Crystal, System, Functional, Remark, ¹⁷O Fermi contact term [MHz], Principal ¹⁷O HFCC (smallest in magnitude) [MHz], Intermediate-magnitude principal component of the oxygen-17 hyperfine interaction [MHz], Principal ¹⁷O HFCC (largest in magnitude) [MHz]
amorphous In-Ga-O with In:Ga = 1:2, "O atom (neighbours Ga at 2.01 Å (which has 5 O), Ga at 2.07 Å (4 O), Ga at 2.11 Å (3 O), In at 2.17 Å (6 O); 2.64 Å from the defect) at an O vacancy holding one H (charge 0; as H on metal; the missing O was bonded to 3 Ga; nearest metals Ga at 1.6 Å, Ga at 1.9 Å, Ga at 2.3 Å, In at 3.3 Å and In at 3.7 Å)", HSE06 on r2SCAN geometries, not checked against measurements; a learned potential made the glass; it may ionize in a larger cell; this form is never the stable one in HSE06, -143, -124, -125, -181